According to a calculation of effective masses (r²SCAN on HSE06's structure, without spin-orbit coupling), BeMg3S4 in Pmn21 has an energy separation between the highest and second-highest valence bands at the VBM k-point of 0.05 eV. At the DFT (r2SCAN) level, Cu2SrO2 in I41/amd shows an energy separation between the highest and second-highest valence bands at the VBM k-point of 0.00 eV. According to DFT (r2SCAN), AuY2KO4 in P-3m1 has an energy separation between the highest and second-highest valence bands at the VBM k-point of 0.77 eV, a smallest separation ΔE_min to the next band for near-edge hole states of 0.67 eV and an abs(Ev↑ − Ev↓) of 0.00 eV. According to a calculation of effective masses (r²SCAN on HSE06's structure, without spin-orbit coupling), GaLi2BS4 in Pc has an energy separation between the highest and second-highest valence bands at the VBM k-point of 0.14 eV. At the a calculation of effective masses (r²SCAN on HSE06's structure, without spin-orbit coupling) level, rhombohedral thulium(III) carbodiimide shows an energy separation between the highest and second-highest valence bands at the VBM k-point of 0.09 eV. According to a calculation of effective masses (r²SCAN on HSE06's structure, without spin-orbit coupling), BeSiN2 in P212121 has an energy separation between the highest and second-highest valence bands at the VBM k-point of 0.42 eV. At the DFT (r2SCAN) level, BeGa23Nb5PO48 in Cm shows an energy separation between the highest and second-highest valence bands at the VBM k-point of 0.67 eV, a smallest separation ΔE_min to the next band for near-edge hole states of 0.63 eV and an abs(Ev↑ − Ev↓) of 0.46 eV. At the a calculation of effective masses (r²SCAN on HSE06's structure, without spin-orbit coupling) level, carborundum (SiC) in P42/mnm shows an energy separation between the highest and second-highest valence bands at the VBM k-point of 0.35 eV. According to a calculation of effective masses (r²SCAN on HSE06's structure, without spin-orbit coupling), Bi2Si3O9 in P63/m has an energy separation between the highest and second-highest valence bands at the VBM k-point of 0.50 eV. According to a calculation of effective masses (r²SCAN on HSE06's structure, without spin-orbit coupling), Si11C13 in P63cm has an energy separation between the highest and second-highest valence bands at the VBM k-point of 0.00 eV. At the a calculation of effective masses (r²SCAN on HSE06's structure, without spin-orbit coupling) level, Bi2GeO5 in Cmc21 shows an energy separation between the highest and second-highest valence bands at the VBM k-point of 0.50 eV. At the DFT (r2SCAN) level, Cs8Zn11GeS16 in P1 shows an energy separation between the highest and second-highest valence bands at the VBM k-point of 1.02 eV, a smallest separation ΔE_min to the next band for near-edge hole states of 0.78 eV and an abs(Ev↑ − Ev↓) of 0.00 eV.